SnNbTi2 (Ama2) by MACE-MPA-0 (machine-learned potential) → G_VRH 47.89 GPa, E_VRH 126.9 GPa, polycrystalline Poisson's ratio ν (Hill average) 0.325, speed of sound (longitudinal, polycrystalline) 5.128 km s⁻¹, transverse acoustic velocity vT in polycrystalline form 2.612 km s⁻¹, Debye characteristic temperature from elastic data 331.4 K
In5YMg2O2 (I4/mmm) by MACE-MPA-0 (machine-learned potential) → G_VRH 10.33 GPa, E_VRH 28.06 GPa, maximum zone-centre phonon frequency ω_max of the modelled cell 465.9 cm^-1, polycrystalline Poisson's ratio ν (Hill average) 0.358, speed of sound (longitudinal, polycrystalline) 2.898 km s⁻¹, transverse acoustic velocity vT in polycrystalline form 1.362 km s⁻¹
MnPb2I6 (P-31m) by rVV10 → G_VRH 7.42 GPa, E_VRH 19.51 GPa, elastic modulus C11 34.34 GPa, elastic modulus C12 12.89 GPa, elastic modulus C13 10.94 GPa, elastic modulus C33 23.47 GPa
Cs3Rb3H3BrCl2 (Cm) by PET-MAD-S 1.6 (machine-learned potential) → G_VRH 6.98 GPa, E_VRH 17.41 GPa, maximum zone-centre phonon frequency ω_max of the modelled cell 565.3 cm^-1, formation energy referenced to the R3m phases of CsRbHCl and CsRbHBr 1.578 meV per atom, polycrystalline Poisson's ratio ν (Hill average) 0.246, speed of sound (longitudinal, polycrystalline) 2.563 km s⁻¹
AuAgBa2Sb2 (P-6m2) by PET-OMat-S (machine-learned potential) → G_VRH 24.01 GPa, E_VRH 59.91 GPa, elastic modulus C11 92.65 GPa, elastic modulus C12 32.53 GPa, elastic modulus C13 21.10 GPa, elastic modulus C33 46.49 GPa
CuCdPbMgTe4 (P2/m) by MACE-MPA-0 (machine-learned potential) → G_VRH 14.52 GPa, E_VRH 38.14 GPa, polycrystalline Poisson's ratio ν (Hill average) 0.313, speed of sound (longitudinal, polycrystalline) 2.873 km s⁻¹, transverse acoustic velocity vT in polycrystalline form 1.499 km s⁻¹, Debye characteristic temperature from elastic data 161.6 K
Na2RaSnSe4 (I-42m) by PET-MAD-S 1.6 (machine-learned potential) → G_VRH 9.93 GPa, E_VRH 26.43 GPa, elastic modulus C11 51.26 GPa, elastic modulus C12 15.37 GPa, elastic modulus C13 17.57 GPa, elastic modulus C33 34.87 GPa
BiFeTe (P2_1/c) by PBE0 → G_VRH 74.27 GPa, E_VRH 176.1 GPa, polycrystalline Poisson's ratio ν (Hill average) 0.185, speed of sound (longitudinal, polycrystalline) 4.342 km s⁻¹, transverse acoustic velocity vT in polycrystalline form 2.698 km s⁻¹, Debye characteristic temperature from elastic data 319.5 K
Ca3BAsO3 (P6_3/mmc) by MACE-MPA-0+D3(BJ) (machine-learned potential) → G_VRH 46.88 GPa, E_VRH 115.1 GPa, elastic modulus C11 159.4 GPa, elastic modulus C12 41.97 GPa, elastic modulus C13 26.32 GPa, elastic modulus C33 131.3 GPa
AuSr2Sb (Amm2) by vdW-DF3-opt2 → G_VRH 18.19 GPa, E_VRH 47.42 GPa, total energy with respect to the Fm-3m structure 59.49 meV per atom, polycrystalline Poisson's ratio ν (Hill average) 0.303, speed of sound (longitudinal, polycrystalline) 3.135 km s⁻¹, transverse acoustic velocity vT in polycrystalline form 1.665 km s⁻¹
NaSrSeCl (R3m) by PET-OMat-S (machine-learned potential) → G_VRH 5.18 GPa, E_VRH 14.34 GPa, elastic modulus C11 46.88 GPa, elastic modulus C12 16.37 GPa, elastic modulus C13 10.43 GPa, elastic modulus C33 26.01 GPa
FeV3Ti2 (R-3m) by MACE-MPA-0 (machine-learned potential) (remark: doubtful: it relaxed to a cell whose proportions differ from the given one's by over 8%) → G_VRH 56.03 GPa, E_VRH 149.6 GPa, elastic modulus C11 213.3 GPa, elastic modulus C12 106.1 GPa, elastic modulus C13 125.9 GPa, elastic modulus C33 218.5 GPa
AlBiPAs (Cc) by MACE-MPA-0 (machine-learned potential) → G_VRH 11.46 GPa, E_VRH 30.91 GPa, polycrystalline Poisson's ratio ν (Hill average) 0.349, speed of sound (longitudinal, polycrystalline) 2.985 km s⁻¹, transverse acoustic velocity vT in polycrystalline form 1.438 km s⁻¹, Debye characteristic temperature from elastic data 163.3 K
VCuAg2Te4 (P-42m) by HISS → G_VRH 10.14 GPa, E_VRH 26.08 GPa, elastic modulus C11 36.93 GPa, elastic modulus C12 11.18 GPa, elastic modulus C13 11.44 GPa, elastic modulus C33 40.87 GPa
W2Ru3Al3 (Amm2) by PET-OMAD-S (machine-learned potential) → G_VRH 88.66 GPa, E_VRH 235.4 GPa, polycrystalline Poisson's ratio ν (Hill average) 0.328, speed of sound (longitudinal, polycrystalline) 5.619 km s⁻¹, transverse acoustic velocity vT in polycrystalline form 2.844 km s⁻¹, Debye characteristic temperature from elastic data 391.6 K
Zn3Cd2STe4 (R3m) by Stillinger-Weber (force field) → G_VRH 21.23 GPa, E_VRH 56.10 GPa, elastic modulus C11 78.63 GPa, elastic modulus C12 38.04 GPa, elastic modulus C13 36.50 GPa, elastic modulus C33 91.99 GPa